| Formula | System | Method | Remark | Result |
|---|---|---|---|---|
| amorphous SiO2 bearing 2.1 trimethylsiloxy (OSiMe3) groups and 2.1 OH per nm² | O atom (in C4H13HfO4; bonded to C and Hf; one of 3 alike) of reacted Hf(OMe)4 (turned into C4H13HfO4 (with H from the slab, on O)), coverage 0.69 per nm² | PBEsol ΔSCF on r2SCAN+rVV10 geometries | its lab check passed, but had no case like this; one small patch, and a learned potential made the glass; the surface is metastable, as it has a lower form; other products may be lower | O 1s binding energy (referenced to the vacuum level of the adsorbate-free surface, calibrated to one measured line) 535.80 eV; O 1s core-level shift with respect to the substrate line -1.74 eV |
| hydroxylated (-111) face of monoclinic-phase HfO2 bearing 2.3 terminal and 2.3 bridging OH groups per square nanometer | surface O atom (bonded to 2 H and Hf; 0.2 Å above the adsorbate-free surface's top heavy atom) beside intact adsorbed Co(CO)3(NO), coverage 0.76 per nm² | r2SCAN ΔSCF on r2SCAN+rVV10 geometries | its lab check passed, but had no case like this; a bond of the surface opens | O 1s binding energy (referenced to the vacuum level of the adsorbate-free surface, calibrated to one measured line) 539.78 eV; O 1s core-level shift with respect to the substrate line 4.57 eV; initial-state contribution to the O 1s core-level shift relative to the substrate peak 2.44 eV; O 1s XPS shift due to final-state effects, measured from the substrate's own peak 2.13 eV |
| ZnO(10-10) (wurtzite, clean surface) | surface O atom (bonded to Zn, and to Si of the adsorbate; 1.3 Å above the adsorbate-free surface's top heavy atom) beside the adsorbed product of the step SiH3* → SiH2* + H* (earlier: SiH3(NiPr2) dissociates at its bond to NiPr2), coverage 0.75 per nm² | r2SCAN ΔSCF on r2SCAN+rVV10 geometries | its lab check passed, but had no case like this; the product may have lower forms | O 1s binding energy (referenced to the vacuum level of the adsorbate-free surface, calibrated to one measured line) 535.38 eV; O 1s core-level shift with respect to the substrate line -0.09 eV; initial-state contribution to the O 1s core-level shift relative to the substrate peak -0.90 eV; O 1s XPS shift due to final-state effects, measured from the substrate's own peak 0.81 eV |
| Al2O3(1-102) (α phase, clean surface) | O atom (bonded to H and C, and to Al of the surface; donating 2 H bonds to O) of intact adsorbed acetylacetone (enol), coverage 0.82 per nm² | PBEsol ΔSCF on r2SCAN+rVV10 geometries | at best metastable, as a reacted form is lower | O 1s binding energy (referenced to the vacuum level of the adsorbate-free surface, calibrated to one measured line) 539.87 eV; O 1s core-level shift with respect to the substrate line 3.74 eV |